Simulation summary

| compound | symmetry | system | theory | result |
|---|---|---|---|---|
| orthorhombic BaHf2O6Sn | Pmm2, orthorhombic | - | SevenNet-0 (machine-learned potential) | atomic volume 14.8 Å3/atom |
| CdZnTe2 | R3m | -3.6% biaxial strain in the (0001) plane, other dimensions held | PBE+D3 | hole eff. mass (directional harmonic avg.) 0.178 m_e; energy relative to the unstrained structure 29.06 meV per atom; half-trace of the in-plane stress tensor (compression negative) -4.377 GPa |
| orthorhombic Ag3Ni3Sn2 | Pmm2, orthorhombic | under uniaxial strain of +1.6% in the [001] direction, other dimensions fixed | LDA | D(E) averaged from about 0.2 eV below to about 0.2 eV above E_F 0.628 states/eV per atom |
| Ti2TaPd3Ge3 | Amm2 | +3% biaxial strain in the (100) plane, other dimensions held | r²SCAN | ⟨d_NN⟩ 2.608 Å; shortest Pd–neighbor distance in the first coordination shell 2.508 Å; largest Pd–ligand distance in the first coordination shell 3.147 Å |